Simulation summary

β-Si3N4, vacancy on the nitrogen sublattice, charge -2, spin 1/2, on the N site with 3 Si at a mean 1.74 Å, about Cs symmetry, nucleus: N with 3 Si at 1.73 to 1.74 Å, 3.4 Å from the atom with the most spin, mean of 2 alike; HSE06; smallest-magnitude principal value of the ¹⁴N hyperfine tensor: 2.12 MHz; intermediate-magnitude principal value of the ¹⁴N hyperfine tensor: 2.19 MHz; ¹⁴N hyperfine A-tensor eigenvalue with the largest absolute value: 3.98 MHz; core contribution to A_iso(¹⁴N): -0.46 MHz
polar orthorhombic HfO2 in Pca21, #29, vacancy on the hafnium sublattice adjacent to oxygen-site fluorine, ground-state structure at each charge state q; HSE06 (remark: its two charges lie on unlike sites or axes; not checked against measurements); defect level E(-1/-3) − Ev, hydrostatic strain with ΔV/V₀ = -1.5%: 1.765 eV; defect level E(-1/-3) − Ev, hydrostatic strain with ΔV/V₀ = +1.5%: 1.711 eV; defect level E(-1/-3) − Ev, (001) biaxial strain of -2%: 1.800 eV; defect level E(-1/-3) − Ev, (001) biaxial strain of +2%: 1.660 eV; CTL (-1/-3) referenced to the valence band edge at -1% strain, uniaxial loading along [100]: 1.760 eV; CTL (-1/-3) referenced to the valence band edge at +1% strain, uniaxial loading along [100]: 1.716 eV
N2H4* → 2 NH2* step on Rh(111) bearing an adlayer of 2.0 CH2CHCH2/nm², surface cell area 1.01 nm²; rev-vdW-DF2; transition-state N–N bond length for the bond being broken: 1.94 angstrom; TS imaginary mode frequency with a frozen slab (absolute value): 295 1/cm; net adsorbate charge at the transition state from Bader analysis: -0.08 e; ZPE(TS) − ZPE(reactant state): -0.10 eV
orthorhombic ScAlGe in Cmcm, #63, structure optimized with r2SCAN, axes chosen so that b > c > a; HSE06 + Boltzmann transport with a constant mean free path (remark: the same calculation in r2SCAN missed its lab check); apparent carrier concentration from the magnitude of the mean Hall coefficient at 295 K: 1.76 ×10²² cm⁻³; Hall mobility μH at 295 K per nanometer of mean free path: 1.81 cm²/Vs